{"formula": "sulfur interstitial in the subsurface region of Pt(111)", "case": "2.1 S nm⁻², minimum-energy subsurface site no deeper than 2.15 Å", "xc": "rev-vdW-DF2", "vibrational frequency of S in the fixed host (lowest of three modes) [cm⁻¹]": 341, "vibrational frequency of S in the fixed host (middle of three modes) [cm⁻¹]": 344, "vibrational frequency of S in the fixed host (highest of three modes) [cm⁻¹]": 362}